First-principles data

Compound	Space group	Case	Theory	Work function φ [eV]
Hf3Pd2NiGaAl2	Amm2	(010) surface, 18.2 Å film	HSE06	4.1